First-principles data

Q: What does r²SCAN+rVV10 give for amorphous Sb36As28Se36 (remark: a learned potential made the glass; this method failed its lab check; its conductivities tend to be low)?
A: The Allen-Feldman thermal conductivity at 300 K is 0.167 W/(m K) and the thermal diffusivity at 300 K is 0.122 mm²/s.

Q: What does r²SCAN+rVV10 give for glassy hafnium scandium zirconium aluminum oxide (Hf0.36Sc0.26Zr0.23Al0.15O1.795) (remark: a learned potential made the glass; this method failed its lab check; its conductivities tend to be low)?
A: The Allen-Feldman thermal conductivity at 300 K is 0.966 W/(m K) and the thermal diffusivity at 300 K is 0.377 mm²/s.

Task: estimate the r²SCAN+rVV10 result for glassy zinc gallium tin indium oxide (Zn0.6Ga0.15Sn0.14In0.11O1.27) (remark: a learned potential made the glass; this method failed its lab check; its conductivities tend to be low).
Answer: Allen-Feldman thermal conductivity at 300 K 0.821 W/(m K) and thermal diffusivity at 300 K 0.305 mm²/s

Task: estimate the r²SCAN+rVV10 result for glassy Se-As-Sb-Te (21 at.% As, 16 at.% Sb and 13 at.% Te, balance Se) (remark: a learned potential made the glass; this method failed its lab check; its conductivities tend to be low).
Answer: Allen-Feldman thermal conductivity at 300 K 0.148 W/(m K) and thermal diffusivity at 300 K 0.113 mm²/s

Q: What does r²SCAN+rVV10 give for glassy lanthanum niobium oxide (La0.61Nb0.39O1.89) (remark: a learned potential made the glass; this method failed its lab check; its conductivities tend to be low)?
A: The Allen-Feldman thermal conductivity at 300 K is 0.707 W/(m K) and the thermal diffusivity at 300 K is 0.328 mm²/s.

Q: What does r²SCAN+rVV10 give for glassy Te-Ge-Ga (18 at.% Ge and 5 at.% Ga, balance Te) (remark: a learned potential made the glass; this method failed its lab check; its conductivities tend to be low)?
A: The Allen-Feldman thermal conductivity at 300 K is 0.129 W/(m K) and the thermal diffusivity at 300 K is 0.111 mm²/s.

Q: What does r²SCAN+rVV10 give for glassy HfYAlZrON (14.7 at.% Hf, 8.5 at.% Y, 7.7 at.% Al, 5.9 at.% Zr, 58.8 at.% O and 4.4 at.% N) (remark: a learned potential made the glass; this method failed its lab check; its conductivities tend to be low)?
A: The Allen-Feldman thermal conductivity at 300 K is 0.871 W/(m K) and the thermal diffusivity at 300 K is 0.350 mm²/s.

Q: What does r²SCAN+rVV10 give for glassy SiBaON (35.7 at.% Si, 2.7 at.% Ba, 37 at.% O and 24.7 at.% N) (remark: a learned potential made the glass; this method failed its lab check; its conductivities tend to be low)?
A: The Allen-Feldman thermal conductivity at 300 K is 0.921 W/(m K) and the thermal diffusivity at 300 K is 0.506 mm²/s.

Q: What does r²SCAN+rVV10 give for glassy tantalum bismuth germanium oxide (Ta0.5Bi0.45Ge0.05O2.025) (remark: a learned potential made the glass; this method failed its lab check; its conductivities tend to be low)?
A: The Allen-Feldman thermal conductivity at 300 K is 0.566 W/(m K) and the thermal diffusivity at 300 K is 0.267 mm²/s.

Q: What does r²SCAN+rVV10 give for glassy Si0.421N0.579:H (5 at.% H, 2.577 g/cm3) (remark: a learned potential made the glass; the glass is under strong stress; this method failed its lab check; its conductivities tend to be low)?
A: The Allen-Feldman thermal conductivity at 300 K is 1.26 W/(m K) and the thermal diffusivity at 300 K is 0.662 mm²/s.

Task: estimate the r²SCAN+rVV10 result for glassy Si0.611C0.084N0.305:H (5 at.% H, 2.353 g/cm3) (remark: a learned potential made the glass; this method failed its lab check; its conductivities tend to be low).
Answer: Allen-Feldman thermal conductivity at 300 K 0.794 W/(m K) and thermal diffusivity at 300 K 0.455 mm²/s

Task: estimate the r²SCAN+rVV10 result for amorphous Ti51Pb40Nb9 oxide (remark: a learned potential made the glass; this method failed its lab check; its conductivities tend to be low).
Answer: Allen-Feldman thermal conductivity at 300 K 0.659 W/(m K) and thermal diffusivity at 300 K 0.299 mm²/s

Q: What does r²SCAN+rVV10 give for amorphous Hf79La21 oxide (remark: a learned potential made the glass; this method failed its lab check; its conductivities tend to be low)?
A: The Allen-Feldman thermal conductivity at 300 K is 0.798 W/(m K) and the thermal diffusivity at 300 K is 0.328 mm²/s.

Task: estimate the r²SCAN+rVV10 result for amorphous Hf50Si23Lu14Al13 oxide (remark: a learned potential made the glass; this method failed its lab check; its conductivities tend to be low).
Answer: Allen-Feldman thermal conductivity at 300 K 0.684 W/(m K) and thermal diffusivity at 300 K 0.294 mm²/s

Task: estimate the r²SCAN+rVV10 result for amorphous Si75Al25 oxynitride with 73% N (remark: a learned potential made the glass; this method failed its lab check; its conductivities tend to be low).
Answer: Allen-Feldman thermal conductivity at 300 K 1.34 W/(m K) and thermal diffusivity at 300 K 0.639 mm²/s

Task: estimate the r²SCAN+rVV10 result for glassy hafnium magnesium oxide (Hf0.53Mg0.47O1.53) (remark: a learned potential made the glass; this method failed its lab check; its conductivities tend to be low).
Answer: Allen-Feldman thermal conductivity at 300 K 0.883 W/(m K) and thermal diffusivity at 300 K 0.334 mm²/s

Task: estimate the r²SCAN+rVV10 result for glassy Se-As-Sn (25 at.% As and 7 at.% Sn, balance Se) (remark: a learned potential made the glass; this method failed its lab check; its conductivities tend to be low).
Answer: Allen-Feldman thermal conductivity at 300 K 0.149 W/(m K) and thermal diffusivity at 300 K 0.112 mm²/s

Q: What does r²SCAN+rVV10 give for glassy Se-P (13 at.% P, balance Se) (remark: a learned potential made the glass; this method failed its lab check; its conductivities tend to be low)?
A: The Allen-Feldman thermal conductivity at 300 K is 0.140 W/(m K) and the thermal diffusivity at 300 K is 0.109 mm²/s.

Task: estimate the r²SCAN+rVV10 result for glassy SiBAlON (34.4 at.% Si, 2.3 at.% B, 1.9 at.% Al, 33.7 at.% O and 27.6 at.% N) (remark: a learned potential made the glass; this method failed its lab check; its conductivities tend to be low).
Answer: Allen-Feldman thermal conductivity at 300 K 1.10 W/(m K) and thermal diffusivity at 300 K 0.577 mm²/s

Task: estimate the r²SCAN+rVV10 result for amorphous Ge9As5In5Se81 (remark: a learned potential made the glass; this method failed its lab check; its conductivities tend to be low).
Answer: Allen-Feldman thermal conductivity at 300 K 0.136 W/(m K) and thermal diffusivity at 300 K 0.104 mm²/s

Q: What does r²SCAN+rVV10 give for glassy silicon strontium zirconium aluminum oxide (Si0.57Sr0.22Zr0.15Al0.06O1.75) (remark: a learned potential made the glass; this method failed its lab check; its conductivities tend to be low)?
A: The Allen-Feldman thermal conductivity at 300 K is 0.679 W/(m K) and the thermal diffusivity at 300 K is 0.352 mm²/s.

Task: estimate the r²SCAN+rVV10 result for glassy AlHfSiON (24.2 at.% Al, 11.3 at.% Hf, 4.8 at.% Si, 41.8 at.% O and 17.9 at.% N) (remark: a learned potential made the glass; this method failed its lab check; its conductivities tend to be low).
Answer: Allen-Feldman thermal conductivity at 300 K 0.940 W/(m K) and thermal diffusivity at 300 K 0.398 mm²/s

Q: What does r²SCAN+rVV10 give for glassy tantalum zirconium lanthanum oxide (Ta0.5Zr0.3La0.2O2.15) (remark: a learned potential made the glass; this method failed its lab check; its conductivities tend to be low)?
A: The Allen-Feldman thermal conductivity at 300 K is 0.758 W/(m K) and the thermal diffusivity at 300 K is 0.327 mm²/s.

Q: What does r²SCAN+rVV10 give for glassy ZrSiO4 (remark: a learned potential made the glass; this method failed its lab check; its conductivities tend to be low)?
A: The Allen-Feldman thermal conductivity at 300 K is 0.770 W/(m K) and the thermal diffusivity at 300 K is 0.369 mm²/s.